Simulation summary

Within r2SCAN+U+rVV10, UTiBr6 (C2/m) is found to have an absolute local spin moment on U including SOC of 2.02 μB and an absolute local spin moment on Ti including SOC of 1.43 μB.

Within r2SCAN, orthorhombic CaCuScSeS₂ (Cmcm, orthorhombic) is found to have an EFG tensor eigenvalue Vzz for Ca of -1.33 ×10²¹ V/m², a ηQ(Ca) of 0.98, an absolute value of the nuclear quadrupole coupling constant of calcium of 1.31 MHz, a Ca NQR frequency ν_NQR (highest line) of 0.252 MHz, an EFG tensor eigenvalue Vzz for Cu of 2.23 ×10²¹ V/m² and a ηQ(Cu) of 0.41.

Within r2SCAN+rVV10, InZrS2 (R-3m) is found to have a ⟨q_Bader⟩(In) of 0.35 e, a ⟨q_Bader⟩(Zr) of 2.04 e and a ⟨q_Bader⟩(S) of -1.19 e.

C11H10ClN3O (P-1) was studied in r2SCAN with spin–orbit coupling, where its SOC-induced valence-band spin splitting equals 0.00 meV, its linear spin-splitting coefficient for holes equals 0.00 eV Å, its conduction band spin-splitting energy equals 0.00 meV and its spin-splitting coefficient α for conduction electrons equals 0.00 eV Å.